crystal & space group & functional & elastic modulus C44 [GPa] & isotropic Poisson ratio (VRH) \\
\hline
ordered Mg0.25Zn0.75Pd & P4/mmm & MACE-MPA-0 (machine-learned potential) & 71.29 & 0.358 \\